Simulation summary

At the RPBE level, a lone Os ad-atom on Ni(100) shows a shortest adatom–Ni bond length at the saddle point of the hop with the lowest activation energy of 2.26 Å, a zTS − z_top(clean) for the lowest-barrier hop of 1.71 Å, a q_Bader at the saddle point of the easiest hop of -0.11 e and an abs(ms) of the adatom from Hirshfeld partitioning, saddle point of the lowest-barrier hop of 2.62 μ_B.